SOGGA gives the (001) surface plane of triclinic NaSO4 [P-1, No. 2] (slab thickness = 17.3 Å) an EA of 2.73 eV.

HSE06 hybrid DFT predicts that the (11-20) surface plane of trigonal SrMg2As2 [P-3m1, No. 164] (slab thickness = 4.4 Å) has an EA of 2.67 eV.

DFT-LDA predicts that a sheet of Sn4GeS5Se5 (remark: doubtful) has an EA of 5.91 eV.

r2SCAN meta-GGA gives the (010) surface plane of monoclinic Ga3Al2N2P3 [Cm, No. 8] (slab thickness = 7.1 Å) an EA of 3.64 eV.

r2SCAN meta-GGA predicts that the (010) surface of HgZn2SSe2 [Cm] (4.0 Å film) has an EA of 3.69 eV.

HSE06 hybrid DFT predicts that the (110) surface plane of cubic KHgTlTe [F-43m, No. 216] (slab thickness = 11.3 Å) (remark: doubtful: the cells may differ in a second way, such as a distortion that only some of them made, so their differences needn't come from the stated change) has an EA of 2.42 eV.

r2SCAN meta-GGA predicts that the (11-20) surface of LuCuSi [P63/mmc] (4.1 Å film) has an EA of 3.77 eV.

r2SCAN meta-GGA predicts that the (11-20) surface plane of rhombohedral KScSeTe [R3m, No. 160] (slab thickness = 8.2 Å) has an EA of 2.87 eV.

HSE06 hybrid DFT gives the (010) surface plane of monoclinic Mg2CdO3 [Cc, No. 9] (slab thickness = 10.1 Å) an EA of 3.14 eV.

GGA-PBEsol gives the (101) surface plane of tetragonal zinc selenide [P42/mnm, No. 136] (slab thickness = 10.4 Å) an EA of 3.84 eV. Experiment gives ZnSe (F-43m) an electron affinity of 4.09 eV (approximate value).

r2SCAN meta-GGA predicts that a 2D slab of Zr3Se4Te2 has an EA of 5.01 eV.

HSEsol predicts that the (100) surface plane of monoclinic HfWS4 [P21, No. 4] (slab thickness = 11.3 Å) has an EA of 5.09 eV.